Calculated properties

the gas-phase reaction MoOF4 + SiH3OH → Mo(OSiH3)(OH)F4 (second reactant: a molecular model of a lone silanol, in its smallest model; surface modeled: silica) was studied in ωB97M-V//ωB97X-D3(BJ) (remark: not checked against measurements), where its heat of reaction ΔH at 298 K equals 21.0 kJ/mol, its ΔG of reaction at 100 °C and 1 bar equals 81.7 kJ/mol, its ΔG of reaction at 200 °C and 1 bar equals 98.3 kJ/mol, its ΔG of reaction at 300 °C and 1 bar equals 114.8 kJ/mol and its ΔG of reaction at 400 °C and 1 bar equals 131.0 kJ/mol.
the gas-phase reaction Al(CH3CH(CH2)CH3)2(hfac) → AlH(CH3CH(CH2)CH3)(hfac) + CH3C(CH2)CH3 (hfac: hexafluoroacetylacetonate) was studied in r2SCAN+rVV10//PBE0-D3(BJ) (remark: not checked against measurements), where its ΔH_rxn at 298 K equals 109.7 kJ/mol.
the gas-phase reaction SiH2I2 + HF → SiHFI2 + H2 was studied in PBE0-D3(BJ), where its heat of reaction at 298 K (ΔH, negative if exothermic) equals -107.6 kJ/mol and its ΔS_rxn at 298 K and 1 bar equals -18 J/(mol K).
Within PBE0-D3(BJ)//ωB97X-D3(BJ), the oxidative addition CoCl2(g) + NH3(g) → CoH(NH2)Cl2(g) (remark: the same calculation in ωB97M-V missed its lab check on transition metals' reaction enthalpies; a species has a lower, rearranged form; a species is a high-lying doublet, not what would really form) is found to have a heat of reaction ΔH at 298 K of 221.1 kJ/mol.
the gas-phase reaction Pb(OiPr)2 → Pb(OH)(OiPr) + propene was studied in r2SCAN-D4//PBE0-D3(BJ) (remark: not checked against measurements), where its heat of reaction at 298 K (ΔH, negative if exothermic) equals 63.5 kJ/mol.
gas-phase ligand exchange between MoO2Br2 and AlH(CH3)2 to form MoH(O)2Br and Al(CH3)2Br was studied in PW6B95-D3(BJ)//ωB97X-D3(BJ) (remark: not checked against measurements), where its heat of reaction ΔH at 298 K equals -34.3 kJ/mol.
the gas-phase reaction Al(CH3)ClF → Al(CH3)F + Cl was studied in RPBE//PBE0-D3(BJ) (remark: not checked against measurements), where its ΔH_rxn at 298 K equals 459.5 kJ/mol.
the gas-phase reaction NbI5 → NbI4 + I was studied in CCSD(T)//PBE0-D3(BJ) (remark: not checked against measurements), where its ΔH_rxn at 298 K equals 131.1 kJ/mol.